Simulation summary

At the RPBE//rev-vdW-DF2 level, cyclo-C(CH₂CH₃)(O)CHCHCHCHCH adsorbed on Mo(110) (remark: the same calculation in rev-vdW-DF2 missed its lab check) shows an E_f [CH₄(g)/H₂O(g)/H₂(g) reference] of 8.12 eV.
At the r²SCAN+rVV10 level, the reaction OH(surface) + HBr(g) → Br(surface) + H2O(g) on rearranged configuration of the OH-covered amorphous InGaZnO₄ surface after exchange of 6.9 OH groups per nm² for Br (1.16 nm² cell) (remark: not checked against measurements; a rebuilt layer, which a real surface needn't reach; one patch of a glass that a learned potential made) shows an average reaction energy from zero to this coverage of -0.55 eV and a mean reaction energy between 5.2 nm⁻² and this coverage of -0.22 eV.
According to PBEsol on r²SCAN geometries, an extra Mg atom in hydrogenated amorphous silicon, with 10% H (charge +2, Fermi level at mid-gap, mean over cells' lowest sites) (remark: not checked against measurements; a learned potential made the glass; the glass settled further in some cells) has a solution energy with bulk magnesium as the reference state of 0.30 eV and an E_sol vs. isolated Mg atom of -1.42 eV.
At the r²SCAN on HSE06 geometries level, B on Si's site next to a vacancy of Si in diamond cubic Si (Fd-3m) (charge 0, spin 1/2, about Cs symmetry) shows a net spin magnetization summed over all B sites of 0.01 electrons and a net spin magnetization summed over all Si sites of 0.99 electrons.
At the r2SCAN meta-GGA level, 4H-SiC (space group P6₃mc) with 1.56% of the Si atoms replaced by Te (7.6×10²⁰ cm⁻³) (periodic array of neutral dopants, site beside 4 C (hexagonal), at the undoped r2SCAN lattice, site symmetry 3m, no spin-orbit coupling) (remark: not checked against measurements; another form is close in energy, and other methods may prefer it) shows a calculated mean energy of the Te p level in the gap (above the valence band edge) of 1.85 eV, a calculated bottom of the Te p level in the gap (above the valence band edge) of 1.59 eV, a calculated top of the Te p level in the gap (above the valence band edge) of 1.94 eV, a degree of filling of the tellurium p level in the forbidden gap of 100 % and a share on Te of the Te p level in the gap of 33 %.
At the r2SCAN meta-GGA level, Hg on Si's site in 4H-SiC (P63mc) (on the hexagonal site of Si, net spin 1 μB at charge -1 and 0 μB at charge -2) shows a ΔQ in the one-dimensional configuration coordinate diagram (-1/-2) of 0.83 amu^½ Å and a largest atomic displacement between the -1 and -2 charge states of 0.04 Å.
According to harmonic transition-state theory on RPBE//rev-vdW-DF2, the reaction cyclo[CH(SiCl3)CHCHCHCH]* → cyclo[CH(SiCl2)CHCHCHCH]* + Cl* on Si-terminated TiSi(210) (axes b < c < a) has a log₁₀(k_−1/s⁻¹), reverse step, per site with θ = 1 for each reacting adsorbate, T = 300 °C of -9.5 and a reactive sticking coefficient at 300 °C (log10) of -20.3.
At the ωB97X-D3(BJ) level, gaseous MoHCl4 (name: tetrachlorohydridomolybdenum) shows a Mo Hirshfeld charge of 0.61 e, a H Hirshfeld charge of -0.03 e, a least positive Hirshfeld charge at a single Cl center of -0.17 e, a maximum Hirshfeld partial charge among the Cl atoms of -0.12 e, a Hirshfeld spin on Mo of 0.78 and a Hirshfeld spin on H of -0.02.
According to PBE0-D3(BJ)//ωB97X-D3(BJ), the gas-phase dissociative ionization e⁻ + Ru(OH)4 → Ru(OH)3 + OH⁺ + 2 e⁻ (remark: not checked against measurements) has a thermodynamic threshold (T = 0 K) of 15.73 eV.
At the HSE06 + a hydrogenic model with r²SCAN's band mass level, a Co interstitial (Coᵢ) in cubic STO (remark: a lower state may be missing; less sure for a partly filled d or f shell; the host's gap is unsure; this method missed its lab check) shows a donor level (+/0) above E_v of 3.33 eV and a donor level (+/0) below E_c of 0.00 eV.
According to HSE06 on r²SCAN+rVV10 geometries, the (011) head-to-tail 90° domain wall in ferroelectric orthorhombic ZrO₂ (Pca21) (a twin that exchanges b and c, by the operation (a,c,-b)) (remark: not checked against measurements) has a calculated electronic band gap (of a single domain, on the supercell's k-mesh) of 5.53 eV, a calculated electronic band gap (with the walls, on the supercell's k-mesh) of 5.13 eV, a valence band maximum referenced to the monodomain VBM of 0.07 eV, a CBM relative to the single-domain CBM of -0.33 eV and a size of the potential step across the wall of 0.40 eV.
According to r²SCAN+rVV10, one copper atom on an unsupported 1H-WSe₂ monolayer with two neighbouring columns of selenium removed (remark: not checked against measurements; leaving the opening costs more) has a through-sheet diffusion barrier from where the atom lands of 1.21 eV.